crystal & symmetry & case & theory & remark & result & expt. \\
\hline
triclinic Cs$_{2}$Al$_{2}$P$_{2}$O$_{9}$ & P$\bar{1}$ & neutral aluminum monovacancy (V$_{Al}$), relative to the pure elements, supercell of 45 atoms & MS0 & doubtful: it includes the strain energy of another functional's geometry & E$_{form}$ 12.36 eV & - \\
tetragonal CdAs$_{2}$ & I4$_{1}$22 & iron on the arsenic site (Fe$_{As}$), site fraction 1/16 & PBEsol+SOC & - & total spin magnetic moment of the cell 2.998 μB; highest spin magnetic moment among all atomic sites 2.759 μB; maximum absolute m$_{orb}$ over all atomic sites 0.079 μB & - \\
orthorhombic CaPdIn$_{2}$ & Cmcm & (001) surface, 11.6 Å thick layer & DFT (r2SCAN) & - & average nearest-neighbor distance 2.804 angstrom; height difference between the highest and lowest nuclei in the film 10.75 angstrom; separation of the closest pair of atoms 2.730 angstrom & - \\
InAl5P5Sb & Cm & As substituting for P (site 2 of 5), 1 in 15 & hybrid DFT (HSE06) & - & calculated maximum bandgap in the neighbourhood of the Fermi energy 1.407 eV; calculated energy gap between occupied and unoccupied states 1.407 eV & - \\
Ca2NCl & P63/mmc & (11-20) surface, 7.2 Å film & r²SCAN+D3(BJ) & doubtful: the result may owe much to the strain of another method's geometry & VBM depth below vacuum 3.29 eV & - \\
orthorhombic HfCrAl$_{4}$ & Pmma & scandium on the hafnium site (Sc$_{Hf}$), doped with 25% scandium & hybrid DFT (HSE06) & - & mean density of states in a window of roughly ±0.4 eV centred on E$_{F}$ 0.385 states/eV per atom; DOS spin polarization near E$_{F}$ -20.10 %; total spin magnetic moment of the cell 9.508 μB; highest spin magnetic moment among all atomic sites 3.104 μB & - \\
hexagonal Fe$_{3}$Co$_{7}$ & P$\bar{6}$m2 & ruthenium on the iron site (Ru$_{Fe}$) (site 1 of 2), doped with 11.1% ruthenium & DFT (r2SCAN) & - & mean density of states in a window of roughly ±0.4 eV centred on E$_{F}$ 0.889 states/eV per atom; DOS spin polarization near E$_{F}$ -65.43 %; total spin magnetic moment of the cell 60.17 μB; highest spin magnetic moment among all atomic sites 2.848 μB & - \\
cubic Ba$_{2}$GaSn$_{6}$ & Fm$\bar{3}$m & (110) surface, 14.4 Å thick layer & HSEsol & - & electron work function 3.45 eV & - \\
trigonal HfZr$_{2}$S$_{6}$ & P$\bar{3}$m1 & neutral sulfur monovacancy (V$_{S}$) (next to 3 S and 4 Zr), supercell size: 36 atoms & DFT (r2SCAN) & - & mean radial shift ⟨Δr⟩ of the defect's first neighbours (negative if inward) -0.161 angstrom; maximum displacement of a host atom from its unrelaxed position 0.667 angstrom & - \\
tetragonal Hf$_{3}$Pd$_{5}$ & P4/mmm & nickel on the palladium site (Ni$_{Pd}$) (site 2 of 3), site fraction 1/20 & DFT-PBEsol & - & substitution energy 0.62 eV & - \\
monoclinic Li$_{2}$TiO$_{3}$ & C2/c & - & DFT (r2SCAN) & - & formation enthalpy -2.93 eV atom⁻¹ & Li2TiO3 (A): formation enthalpy = -1670.7 kJ/mol (298 K) \\
C15 NbCo$_{2}$ & - & - & SCAN & - & mean density of states in a window of roughly ±0.4 eV centred on E$_{F}$ 1.408 states/eV per atom & - \\